Formula; Symmetry; System; Method; Remark; Result
tetragonal Co2NiSi6 (1 0 0); I4/mmm; 3.8 Å film; PBE; -; density of states within about 0.2 eV of the Fermi level 0.488 states/eV per atom
cubic molybdenum dioxide (0 0 1); Fd-3m; 4.1 Å film; LDA+U; -; density of states within about 0.2 eV of the Fermi level 0.235 states/eV per atom
orthorhombic NbW (1 0 0); Cmmm; 9.6 Å film; PBE; -; density of states within about 0.2 eV of the Fermi level 1.230 states/eV per atom
tetragonal Al4CuRu (1 0 1); P4/mmm; 10.0 Å film; PBEsol; doubtful; density of states within about 0.2 eV of the Fermi level 0.485 states/eV per atom
Cu3Au-type Ir3Nb (1 1 1); -; 6.8 Å film; PBE; -; density of states within about 0.2 eV of the Fermi level 0.850 states/eV per atom
tetragonal HfSrZn2; P4/mmm; -; PBE; -; "density of states within about 0.2 eV of the Fermi level 0.612 states/eV per atom; mean Fermi velocity 3.782 10⁵ m/s"
hexagonal ordered Sn0.5Ge0.5; P6_3mc; -; rev-vdW-DF2; doubtful; density of states within about 0.2 eV of the Fermi level 0.042 states/eV per atom
trigonal AgAs2Co (11-20); P-3m1; 5.7 Å film; LDA; -; density of states within about 0.2 eV of the Fermi level 0.850 states/eV per atom
CsCl-type MnNi (1 1 0); -; 12.2 Å film; revPBE; -; "density of states within about 0.2 eV of the Fermi level 0.585 states/eV per atom; spin polarisation near the Fermi level -35.08 %; largest spin moment on one atom 3.757 μB"
hexagonal FeGe; P6/mmm; (10-10) surface, 7.1 Å film; PBEsol; -; "density of states within about 0.2 eV of the Fermi level 0.852 states/eV per atom; spin polarisation near the Fermi level -15.86 %; largest spin moment on one atom 2.087 μB"
hexagonal BiCu (11-20); P6_3/mmc; 8.8 Å film; r2SCAN; -; density of states within about 0.2 eV of the Fermi level 0.273 states/eV per atom
NbSiC2; R3m; (11-20) surface, 8.0 Å film; PBEsol; -; density of states within about 0.2 eV of the Fermi level 0.292 states/eV per atom
fcc zirconium; -; -; LDA; -; "density of states within about 0.2 eV of the Fermi level 1.524 states/eV per atom; mean Fermi velocity 4.820 10⁵ m/s"
orthorhombic ordered NiGe0.5Si0.5 (0 1 0); Pmc2_1; 5.6 Å film; PBEsol; -; density of states within about 0.2 eV of the Fermi level 0.638 states/eV per atom
BaMn2P2; -; (101) surface slab, about 7 Å thick; PBE; -; "density of states within about 0.2 eV of the Fermi level 0.798 states/eV per atom; spin polarisation near the Fermi level -51.68 %; largest spin moment on one atom 2.697 μB"
tetragonal ordered W0.5Mo0.5Si2 (1 1 0); P4/mmm; 4.5 Å film; r2SCAN; -; density of states within about 0.2 eV of the Fermi level 0.577 states/eV per atom
trigonal cobalt(II) iodide; P-3m1; -; rev-vdW-DF2; -; "density of states within about 0.2 eV of the Fermi level 0.838 states/eV per atom; mean Fermi velocity 2.361 10⁵ m/s; spin polarisation near the Fermi level 97.22 %; largest spin moment on one atom 0.909 μB"
monoclinic NiPd (1 0 0); C2/m; 4.3 Å film; PBEsol; -; "density of states within about 0.2 eV of the Fermi level 1.723 states/eV per atom; spin polarisation near the Fermi level -76.92 %; largest spin moment on one atom 0.892 μB"
orthorhombic Ni3Sn; Pmmn; -; PBE; doubtful; density of states within about 0.2 eV of the Fermi level 0.644 states/eV per atom
trigonal SeTeZr; P3m1; 2D slab, 4 layers; PBE+D3(BJ); -; density of states within about 0.2 eV of the Fermi level 0.255 states/eV per atom
orthorhombic ordered Zr0.5Ti0.5Si (1 0 0); Pmn2_1; 9.2 Å film; r2SCAN+SOC; -; density of states within about 0.2 eV of the Fermi level 0.470 states/eV per atom
MoVS4; Pmma; sheet, 2 layers; LDA; -; density of states within about 0.2 eV of the Fermi level 0.508 states/eV per atom
orthorhombic IrRu (0 0 1); Pmmn; 4.7 Å film; PBE; -; density of states within about 0.2 eV of the Fermi level 2.099 states/eV per atom
C11b tungsten disilicide (1 1 0); -; 4.5 Å film; optB88-vdW; -; density of states within about 0.2 eV of the Fermi level 0.706 states/eV per atom
rhombohedral COTi2 (10-10); R-3m; 3.5 Å film; PBEsol; -; density of states within about 0.2 eV of the Fermi level 0.641 states/eV per atom
tin; -; (110) surface slab, about 10 Å thick, with Ge for the outermost Sn; PBE; doubtful; density of states within about 0.2 eV of the Fermi level 0.644 states/eV per atom
tetragonal HfNi2Si2; I4/mmm; -; PW91; -; density of states within about 0.2 eV of the Fermi level 0.515 states/eV per atom
rock-salt HfN; Fm-3m; (110) surface, 12.7 Å film; PBEsol; -; density of states within about 0.2 eV of the Fermi level 0.427 states/eV per atom
tetragonal CoMn2Pd; P4/mmm; -; PBEsol; -; "density of states within about 0.2 eV of the Fermi level 0.564 states/eV per atom; mean Fermi velocity 3.275 10⁵ m/s; spin polarisation near the Fermi level 54.13 %; largest spin moment on one atom 3.440 μB"
orthorhombic zirconium diphosphide (0 1 0); Pnma; 7.0 Å film; r2SCAN+rVV10; doubtful; density of states within about 0.2 eV of the Fermi level 0.190 states/eV per atom
hexagonal HfN2V (11-20); P-6m2; 5.9 Å film; PBE; -; density of states within about 0.2 eV of the Fermi level 0.737 states/eV per atom
tetragonal BiIn2Sb; P4mm; 2D slab, 1 layer; PBE+D3(BJ); -; density of states within about 0.2 eV of the Fermi level 0.236 states/eV per atom